DFT results

HSE06 run on monoclinic RbAlS₂ (space group No. 15) finished: minimum Al–neighbor distance d_min = 2.250 Å